We ran DFT (r2SCAN) on orthorhombic Mg$_2$PAs$_3$ [No. 36] and found that its conduction-band effective mass is 0.48 m0. We ran DFT (r2SCAN) on orthorhombic B$_4$P$_2$AsSb [No. 38] and found that its conduction-band effective mass is 0.30 m0. We ran HISS on monoclinic SrZnSeO$_5$ [No. 15] and found that its conduction-band effective mass is 0.40 m0. When hexagonal Li$_2$Be$_2$PAs [No. 187] is calculated with DFT (r2SCAN), the conduction-band effective mass is 0.31 m0.